Computed values

DFT (PBE) run on SnSiO4 (space group Cc) finished: enthalpy of formation = -2.0 eV per atom
rSCAN run on indium selenide InSe, atomically thin sheet, uniaxial strain of +1% parallel to the shortest primitive vector finished: valence band maximum below the vacuum level = 5.7 eV
DFT (PBEsol) run on Ru-Al compound Ru3Al4 (space group Cm, No. 8), using the Co3Al4 cell parameters finished: D(E) averaged from about 0.2 eV below to about 0.2 eV above EF = 0.499 states/eV per atom
rSCAN run on Ir4NiSi10 (space group I4/m) (remark: doubtful: it includes the strain energy of another functional's geometry) finished: enthalpy of formation = -0.5 eV per atom
PET-OMat-S (machine-learned potential) run on ruthenium cobalt nickel silicide RuCo2NiSi8 (space group R3m, No. 160), +2.25% biaxial strain in (0001), no Poisson relaxation finished: elastic strain energy = 12.14 meV atom⁻¹, average in-plane normal stress (+ tensile, − compressive) = 6.544 GPa
DFT (PBE) run on RbAsF6 (space group R-3, No. 148) finished: c33 = 24.78 GPa, c44 = 4.40 GPa, isotropic Poisson ratio (VRH) = 0.252, polycrystalline longitudinal sound velocity = 2.245 km s⁻¹, speed of sound (shear waves, polycrystal) = 1.292 km s⁻¹, θD from the mean sound velocity = 166.5 K
PW91 run on Cr-Fe-Ni-Zn compound CrFeNiZn (space group P4mm, No. 99) finished: volume per atom = 13 Å³/atom
r²SCAN+D4 run on GaS, sheet, +2.4% biaxial strain in its plane finished: elastic strain energy = 10.31 meV atom⁻¹, average in-plane stress (tensile positive) = 2.478 N/m
PET-OMat-S (machine-learned potential) run on NbTaN2 (space group P-6m2) (remark: without LO-TO splitting) finished: highest-frequency Γ mode without LO–TO splitting = 624 cm-1
DFT (PBE) run on MoSeTe, atomically thin sheet finished: valence band maximum below the vacuum level = 5.0 eV
DFT (PBE) run on CdHgC2O6 (space group R-3, No. 148), (0001)-plane biaxial strain: +4.5% finished: lattice strain Δd/d0 of the (0001) planes = -6.311 %
PET-OMat-S (machine-learned potential) run on cesium rubidium tin bromide CsRbSnBr6 (space group F-43m, No. 216) finished: volume per atom = 39 Å³/atom